Within DD-PBE0 on HSE06 geometries, the Si-Li pair (Si_Ga–Li_Ga) in GaN (charge +1, spin 1, about C1 symmetry, nucleus: Ga with 4 N at 1.92 to 1.95 Å, 1.95 Å from the atom with the most spin) (remark: the isotropic part lacks core polarization) is found to have an isotropic hf interaction constant a of ⁶⁹Ga of -50.1 MHz and a b(⁶⁹Ga) (axial hf term, A∥ = a + 2b) of 0.89 MHz. Li on Ga's site next to S on O's site in beta-Ga2O3 (C2/m) (charge -1, spin 1/2, on the Ga site with 4 O at a mean 1.84 Å and the O site with 3 Ga at a mean 1.91 Å, about Cs symmetry, nucleus: Ga with 5 O at 1.94 to 2.13 Å and 1 S at 2.30 Å, 2.3 Å from the atom with the most spin, mean of 2 alike) was studied in PBEsol on HSE06 geometries (remark: this charge is never the stable one; the isotropic part lacks core polarization), where its isotropic hf interaction constant a of ⁶⁹Ga equals -64.2 MHz and its b(⁶⁹Ga) (axial hf term, A∥ = a + 2b) equals -0.81 MHz. W on In's site next to a vacancy of Ga in InGaZnO4 (P2/m) (Ga and Zn ordered in rows, charge -1, spin 1/2, on the In site with 6 O at a mean 2.19 Å, about C1 symmetry, nucleus: Ga with 5 O at 1.85 to 2.15 Å, 3.67 Å from the atom with the most spin) was studied in PBEsol on HSE06 geometries (remark: sensitive to the k-mesh; the isotropic part lacks core polarization), where its isotropic hf interaction constant a of ⁶⁹Ga equals 23.0 MHz and its b(⁶⁹Ga) (axial hf term, A∥ = a + 2b) equals 1.09 MHz. The S-Ga pair (S_Si–Ga_Si) in Si (charge 0, spin 1/2, about C3v symmetry, nucleus: Ga with 3 Si at 2.38 Å and 1 S at 2.59 Å, part of the defect, 4.0 Å from the atom with the most spin) was studied in PBEsol on HSE06 geometries (remark: probably depends on the cell's size; the isotropic part lacks core polarization), where its isotropic hf interaction constant a of ⁶⁹Ga equals 7.97 MHz and its b(⁶⁹Ga) (axial hf term, A∥ = a + 2b) equals 5.29 MHz. The Fe interstitial in GaAs (charge +2, spin 2, about C3v symmetry, nucleus: Ga with 4 As at 2.43 to 2.54 Å and 1 Fe at 2.86 Å, 2.86 Å from the atom with the most spin, mean of 3 alike) was studied in r²SCAN on HSE06 geometries (remark: the isotropic part lacks core polarization; in a test radical the isotropic part was over 25% off the all-electron value), where its isotropic hf interaction constant a of ⁶⁹Ga equals 0.77 MHz and its b(⁶⁹Ga) (axial hf term, A∥ = a + 2b) equals 2.48 MHz. Within HSE06, the Ga-Ga pair (Ga_Ge–Ga_Ge) in tetragonal GeO2 (charge 0, spin 1, about Cs symmetry, nucleus: Ga with 6 O at 1.87 to 2.08 Å, part of the defect, 2.04 Å from the atom with the most spin) (remark: the isotropic part lacks core polarization) is found to have an isotropic hf interaction constant a of ⁶⁹Ga of -36.4 MHz and a b(⁶⁹Ga) (axial hf term, A∥ = a + 2b) of -0.79 MHz. The H-O pair (H_i–O_P) in GaP (charge +1, spin 1/2, about Cs symmetry, nucleus: Ga with 4 P at 2.35 to 2.36 Å, 3.73 Å from the atom with the most spin, mean of 2 alike) was studied in PBEsol on HSE06 geometries (remark: this charge is never the stable one; the isotropic part lacks core polarization), where its isotropic hf interaction constant a of ⁶⁹Ga equals 65.3 MHz and its b(⁶⁹Ga) (axial hf term, A∥ = a + 2b) equals 4.59 MHz. Within r²SCAN on HSE06 geometries, the Ga-Ga pair (Ga_Sn–Ga_Sn) in rutile SnO2 (charge -1, spin 1/2, about Cs symmetry, nucleus: Ga with 6 O at 1.94 to 2.17 Å, part of the defect, 2.17 Å from the atom with the most spin) (remark: the isotropic part lacks core polarization; in a test radical the isotropic part was over 25% off the all-electron value) is found to have an isotropic hf interaction constant a of ⁶⁹Ga of -38.1 MHz and a b(⁶⁹Ga) (axial hf term, A∥ = a + 2b) of -0.84 MHz. The Cu-Ga pair (Cu_i–Ga_Al) in α-Al2O3 (charge +3, spin 1, about C1 symmetry, nucleus: Ga with 6 O at 1.85 to 2.20 Å, part of the defect, 3.78 Å from the atom with the most spin) was studied in r²SCAN on HSE06 geometries (remark: the isotropic part lacks core polarization; in a test radical the isotropic part was over 25% off the all-electron value), where its isotropic hf interaction constant a of ⁶⁹Ga equals -2.58 MHz and its b(⁶⁹Ga) (axial hf term, A∥ = a + 2b) equals 0.85 MHz. Within DD-PBE0 on HSE06 geometries, Ga on Si's site next to interstitial Cu in α-quartz SiO2 (P3221) (charge -1, spin 1/2, about C1 symmetry, nucleus: Ga with 4 O at 1.77 to 1.85 Å, part of the defect, 2.82 Å from the atom with the most spin) (remark: this charge is never the stable one; the isotropic part lacks core polarization) is found to have an isotropic hf interaction constant a of ⁶⁹Ga of 2.95 MHz and a b(⁶⁹Ga) (axial hf term, A∥ = a + 2b) of 0.27 MHz.